Calculated properties

crystal & space group & system & functional & remark & maximum stable charge state, q$_{max}$ [e] \\
\hline
hafnium zirconate & P-1 & F interstitial defect, ordered alloy & HSE06 & a lower state may be missing; the guest may have taken a host atom's site; this method missed its lab check & 1 \\